First-principles data

amorphous mixed oxide of indium, gallium and zinc in the atomic proportions 2:3:1, O vacancy holding one H (charge 0; as H on metal; the missing O was bonded to 2 In and 2 Ga; nearest metals Ga at 2.0 Å, In at 2.1 Å, Ga at 2.2 Å, In at 2.2 Å and Zn at 3.4 Å); HSE06 on r2SCAN geometries (remark: not checked against measurements; a learned potential made the glass; it may ionize in a larger cell; this form is never the stable one in HSE06); standard deviation of the full EPR spectrum due to In, Ga and H hyperfine splittings 426.7 mT; overall ESR hyperfine broadening from In, Ga and H nuclei (standard deviation σ, single dominant nucleus excluded) 85.2 mT; spin participation ratio (as a fraction of a cell of about 170 atoms) 0.038
amorphous mixed oxide of indium, gallium and zinc in the atomic proportions 4:2:3, O vacancy holding one H (charge 0; as H on metal; the missing O was bonded to 1 In, 1 Ga and 2 Zn; nearest metals Zn at 1.8 Å, Ga at 1.9 Å, Zn at 2.1 Å, In at 2.6 Å and Zn at 3.3 Å); HSE06 on r2SCAN geometries (remark: not checked against measurements; a learned potential made the glass; it may ionize in a larger cell; this form is never the stable one in HSE06); standard deviation of the full EPR spectrum due to In, Ga and H hyperfine splittings 106.4 mT; overall ESR hyperfine broadening from In, Ga and H nuclei (standard deviation σ, single dominant nucleus excluded) 40.2 mT; spin participation ratio (as a fraction of a cell of about 170 atoms) 0.039